First-principles data

We ran PBEsol with a finer k-mesh on r²SCAN+rVV10 geometries on a short-circuited Mo(110)/Hf0.5Zr0.5O2(001)/Mo(110) capacitor with a polar Pca2_1 film (8 cation planes thick, ordered alloy, bcc Mo strained to fit the film, abrupt single-domain model, polarization counted from cubic fluorite, with La in place of all the outermost cations and 1/2 O removed for each outermost cation at its top interface, at the bottom electrode) (remark: the same calculation in r2SCAN+rVV10 missed its lab check; includes any change in the interface's bonding) and found that its change in electron Schottky barrier height on polarization reversal (P away from minus toward the electrode) is 0.10 eV.

When a Pca2_1 Hf0.5Zr0.5O2(111) ferroelectric capacitor with Pt(111) electrodes under short-circuit boundary conditions (6 cation planes thick, ordered alloy, fcc Pt strained to fit the film, abrupt single-domain model, polarization counted from cubic fluorite, with 1/2 O added and 1/2 H added for each outermost cation at its top interface, at the top electrode) is calculated with PBEsol with a finer k-mesh on r²SCAN+rVV10 geometries (remark: the same calculation in r2SCAN+rVV10 missed its lab check; an electrode reconstructed; includes any change in the interface's bonding), the change in electron Schottky barrier height on polarization reversal (P away from minus toward the electrode) is 0.16 eV.

We ran r²SCAN+rVV10 on a shorted capacitor of polar (Pca21) Hf0.5Zr0.5O2 (001) between Al(111) electrodes (8 cation planes thick, ordered alloy, fcc Al strained to fit the film, abrupt single-domain model, polarization counted from cubic fluorite) (remark: this method missed its lab check; the electrode is strained by up to 6.9%; includes any change in the interface's bonding) and found that its change in electron Schottky barrier height on polarization reversal (P away from minus toward the electrode) is -0.19 eV and its effective screening length is -0.014 angstrom.

When a shorted capacitor of wurtzite Al0.67Sc0.33N (0001) between Ti-ended TiN(111) electrodes (8 cation planes thick, ordered alloy with zigzag chains of the rarer cation, rock-salt TiN strained to fit the film, single domain, with 1/3 O added for each outermost cation at its top interface, at the top electrode) is calculated with TASK on r²SCAN+rVV10 geometries (remark: the same calculation in r2SCAN+rVV10 missed its lab check; the electrode is strained by up to 5.6%; an interface reacted; sensitive to spin; carriers spilled into the film in r2SCAN+rVV10, so barriers and fields reflect a pinned band edge, not the interface; includes any change in the interface's bonding), the change in electron Schottky barrier height on polarization reversal (P away from minus toward the electrode) is -2.01 eV.

We ran PBEsol on r²SCAN+rVV10 geometries on a shorted capacitor of polar (Pca21) ZrO2 (111) between Ru(0001) electrodes (6 cation planes thick, hcp Ru strained to fit the film, abrupt single-domain model, polarization counted from cubic fluorite, with 1/2 F added for each outermost cation at its top interface, at the bottom electrode) (remark: the same calculation in r2SCAN+rVV10 missed its lab check; rough, as the potential in the film isn't linear; includes any change in the interface's bonding) and found that its change in electron Schottky barrier height on polarization reversal (P away from minus toward the electrode) is -0.14 eV.

We ran PBEsol with a finer k-mesh on r²SCAN+rVV10 geometries on a parallel-plate capacitor of wurtzite-type Al0.86B0.14N(0001) with both Ir(111) plates grounded (8 cation layers thick, ordered alloy with minority cations in zigzag chains, fcc Ir strained to match the film, abrupt interfaces, single domain) (remark: the same calculation in r2SCAN+rVV10 missed its lab check; includes any change in the interface's bonding) and found that its change in electron Schottky barrier height on polarization reversal (P away from minus toward the electrode) is 0.61 eV.

When a (001)-oriented ferroelectric Hf0.5Zr0.5O2 film (Pca2_1) sandwiched between short-circuited HfN(001) electrodes (tFE = 8 cation layers, ordered cations, B1-HfN strained to the FE lattice, abrupt monodomain model, P vs. cubic fluorite) is calculated with r²SCAN+rVV10 (remark: this method missed its lab check; includes any change in the interface's bonding), the change in electron Schottky barrier height on polarization reversal (P away from minus toward the electrode) is 0.99 eV and the effective screening length is 0.103 angstrom.

We ran RPBE on r²SCAN+rVV10 geometries on a short-circuited Mo(110)/ZrO2(001)/Mo(110) capacitor with a polar Pca2_1 film (8 cation planes thick, bcc Mo strained to fit the film, abrupt single-domain model, polarization counted from cubic fluorite, with 1/2 H added for each outermost cation at its top interface, at the bottom electrode) (remark: the same calculation in r2SCAN+rVV10 missed its lab check; includes any change in the interface's bonding) and found that its change in electron Schottky barrier height on polarization reversal (P away from minus toward the electrode) is 0.00 eV.

We ran LDA on r²SCAN+rVV10 geometries on a short-circuited W(110)/ZrO2(001)/W(110) capacitor with a polar Pca2_1 film (8 cation planes thick, bcc W strained to fit the film, abrupt single-domain model, polarization counted from cubic fluorite, with 1 O removed for each outermost cation at its top interface, at the top electrode) (remark: the same calculation in r2SCAN+rVV10 missed its lab check; includes any change in the interface's bonding) and found that its change in electron Schottky barrier height on polarization reversal (P away from minus toward the electrode) is 0.64 eV.

We ran TASK on r²SCAN+rVV10 geometries on a short-circuited W(110)/Hf0.5Zr0.5O2(001)/W(110) capacitor with a polar Pca2_1 film (8 cation planes thick, ordered alloy, bcc W strained to fit the film, abrupt single-domain model, polarization counted from cubic fluorite, with 1/6 O added for each outermost cation at its top interface, at the top electrode) (remark: the same calculation in r2SCAN+rVV10 missed its lab check; includes any change in the interface's bonding) and found that its change in electron Schottky barrier height on polarization reversal (P away from minus toward the electrode) is -0.45 eV.

When a short-circuited Ir(111)/Hf0.5Zr0.5O2(001)/Ir(111) capacitor with a polar Pca2_1 film (8-cation-layer film, cation-ordered, fcc Ir electrodes strained to the film's lattice, monodomain, sharp interfaces, polarization referenced to the cubic fluorite phase) is calculated with r²SCAN+rVV10 (remark: this method missed its lab check; the electrode is strained by up to 6.7%; includes any change in the interface's bonding), the change in electron Schottky barrier height on polarization reversal (P away from minus toward the electrode) is -0.45 eV and the effective screening length is -0.034 angstrom.

We ran RPBE on r²SCAN+rVV10 geometries on a polar Pca2_1 Hf0.5Zr0.5O2(001) slab between the Ti faces of two TiN(111) electrodes shorted together (8 cation planes thick, ordered alloy, rock-salt TiN strained to fit the film, single domain, polarization counted from cubic fluorite, with Al in place of all the outermost cations and 1/2 O removed for each outermost cation at its top interface, at the bottom electrode) (remark: the same calculation in r2SCAN+rVV10 missed its lab check; an interface reacted; includes any change in the interface's bonding) and found that its change in electron Schottky barrier height on polarization reversal (P away from minus toward the electrode) is 0.47 eV.